{"compound": "pristine Ru(0001)", "system": "surface Ru atom (bonded to 9 Ru, and to Hf of the adsorbate; 0.1 Å below the adsorbate-free surface's top heavy atom) beside intact adsorbed Hf(OEt)4, adsorption density 0.63 nm⁻²", "method": "PBEsol ΔSCF on r2SCAN+rVV10 geometries", "remark": "its lab check passed, but had no case like this", "Ru 3d5/2 core-level binding energy (CLBE, Fermi-level reference, aligned to one measured peak) [eV]": 279.50, "Ru 3d5/2 BE shift from the substrate signal [eV]": -0.50}